Simulation summary

gaseous C6H5I⁻, doublet, anion of: iodobenzene / ωB97X-D3(BJ) / r(C–I): 2.820 Å / shortest C–C bond length: 1.384 Å / maximum carbon-carbon bond distance: 1.395 Å / r(C–H): 1.087 Å
a parallel bilayer of PtS2 on H-MoTe2 in AbA BcA stacking, sites lettered from the bottom, anions in capitals, strained to a common lattice / r²SCAN+rVV10 (remark: not checked against measurements) / vacuum-aligned VBM at K (upper-side vacuum): -5.456 eV / layer-resolved VBM weight (layer 1, numbered bottom to top): 100 % / layer-resolved VBM weight (layer 2, numbered bottom to top): 0.00 % / conduction band minimum at 0.73 of the way along Γ–K relative to the top vacuum level: -4.625 eV / fraction of the CBM state localized on layer 1 from the bottom: 10 % / fraction of the CBM state localized on layer 2 from the bottom: 90 %
β-Si$_3$N$_4$(0001) with surface group densities of 6.0 nm⁻² (OH) and 6.0 nm⁻² (NH), reaction O-H* + RuCpEt(CO)2 → O-Ru(C5H5)(CO)2* + C2H6 (RuCpEt(CO)2 = dicarbonyl(cyclopentadienyl)(ethyl)ruthenium), supercell area of 1.50 nm² / r²SCAN+rVV10 (remark: the slab has a lower form) / length of the new Ru-O bond in the product: 2.07 Å
Pca2₁ Hf$_{0.5}$Zr$_{0.5}$O$_2$ with Al on 12.5% and Ta on 12.5% of the cation sites, unstressed, one Hf$_{12}$Zr$_{12}$Al$_4$Ta$_4$O$_{64}$ SQS, uniform polarization inversion, polar → tetragonal → reversed polar / HSE06 on r²SCAN+rVV10 geometries (remark: not checked against measurements; the tetragonal structure is distorted; the reversed state isn't stable) / barrier to reach the tetragonal phase: 30.7 meV per formula unit